First-principles data

PBEsol (partly with r²SCAN force constants) + T-matrix and Boltzmann transport run on ZnInGaO4 [R3m], La on Zn's site, ordered model, charge +1, no free-carrier scattering, 1e20 defects/cm³ (remark: the same calculation in r2SCAN missed its lab check on dopants that give free carriers; the defect's scattering is probably a little low; the real, disordered material conducts heat much less well) finished: mean phonon-defect scattering rate (0.5 THz) = 0.36 ns⁻¹, mean phonon-defect scattering rate (1 THz) = 12 ns⁻¹, mean phonon-defect scattering rate (2 THz) = 130 ns⁻¹
HSE06 (partly with r²SCAN force constants) + T-matrix and Boltzmann transport run on wurtzite GaN [P63mc], Co on Ga's site, charge +2, no free-carrier scattering, 1e20 defects/cm³ (remark: the same calculation in r2SCAN missed its lab check on dopants that give free carriers; the defect's scattering is probably a little low; the change in the bonds probably reaches beyond the atoms calculated; from a small supercell, whose images affect the defect strongly) finished: mean phonon-defect scattering rate (1 THz) = 0.010 ns⁻¹, mean phonon-defect scattering rate (1.5 THz) = 0.066 ns⁻¹, mean phonon-defect scattering rate (2 THz) = 0.27 ns⁻¹, mean phonon-defect scattering rate (3 THz) = 2.2 ns⁻¹, mean phonon-defect scattering rate (4 THz) = 11 ns⁻¹, mean phonon-defect scattering rate (6 THz) = 57 ns⁻¹
r²SCAN + T-matrix and Boltzmann transport run on zinc blende indium phosphide [F-43m, No. 216], Sr substituting for In, 1E20 defects/cc, defect charge -1, free-carrier scattering off (remark: this method missed its lab check on dopants that give free carriers; the defect's scattering is probably a little low) finished: mean phonon-defect scattering rate (0.5 THz) = 0.30 ns⁻¹, mean phonon-defect scattering rate (1 THz) = 18 ns⁻¹, mean phonon-defect scattering rate (1.5 THz) = 89 ns⁻¹, mean phonon-defect scattering rate (2 THz) = 63 ns⁻¹, mean phonon-defect scattering rate (3 THz) = 34 ns⁻¹
r²SCAN + T-matrix and Boltzmann transport run on rock salt magnesium oxide, As substituting for Mg, uncharged, spin moment 1 μB per defect, 1e20 defects per cm³ (remark: this method missed its lab check; leaves out scattering by the defect's spin or reorientation) finished: mean phonon-defect scattering rate (2 THz) = 2.6 ns⁻¹, mean phonon-defect scattering rate (3 THz) = 290 ns⁻¹, mean phonon-defect scattering rate (4 THz) = 55 ns⁻¹, mean phonon-defect scattering rate (6 THz) = 140 ns⁻¹, mean phonon-defect scattering rate (8 THz) = 130 ns⁻¹, mean phonon-defect scattering rate (12 THz) = 170 ns⁻¹
HSE06 (partly with r²SCAN force constants) + T-matrix and Boltzmann transport run on wurtzite indium nitride, Zr substituting for In, 1E20 defects/cc, defect charge +1, free-carrier scattering off (remark: the same calculation in r2SCAN missed its lab check on dopants that give free carriers; the defect's scattering is probably a little low) finished: mean phonon-defect scattering rate (0.5 THz) = 0.0051 ns⁻¹, mean phonon-defect scattering rate (1 THz) = 0.077 ns⁻¹, mean phonon-defect scattering rate (1.5 THz) = 0.38 ns⁻¹, mean phonon-defect scattering rate (2 THz) = 1.2 ns⁻¹, mean phonon-defect scattering rate (3 THz) = 8.7 ns⁻¹, mean phonon-defect scattering rate (4 THz) = 26 ns⁻¹
HSE06 (partly with r²SCAN force constants) + T-matrix and Boltzmann transport run on monoclinic zirconia [P2₁/c, No. 14], As substituting for Zr, 1E20 defects/cc, defect charge -1, free-carrier scattering off (remark: the same calculation in r2SCAN missed its lab check on dopants that give free carriers; the defect's scattering is probably a little low; the host's anharmonic force constants fit less well than usual) finished: mean phonon-defect scattering rate (8 THz) = 110 ns⁻¹
HSE06 (partly with r²SCAN force constants) + T-matrix and Boltzmann transport run on cubic BAs [F-43m], interstitial Ti, charge +1, 3 unpaired electrons, no free-carrier scattering, 1e20 defects/cm³ (remark: the same calculation in r2SCAN missed its lab check on dopants that give free carriers; leaves out scattering by the defect's spin or reorientation) finished: mean phonon-defect scattering rate (1.5 THz) = 0.30 ns⁻¹, mean phonon-defect scattering rate (2 THz) = 1.0 ns⁻¹, mean phonon-defect scattering rate (3 THz) = 6.4 ns⁻¹, mean phonon-defect scattering rate (4 THz) = 40 ns⁻¹, mean phonon-defect scattering rate (6 THz) = 130 ns⁻¹, mean phonon-defect scattering rate (8 THz) = 110 ns⁻¹